When KSF₅ (space group Cc, No. 9) is calculated with r2SCAN meta-GGA, the quadrupole coupling size (S) is 24.5 MHz and the highest NQR line (S) is 12.3 MHz.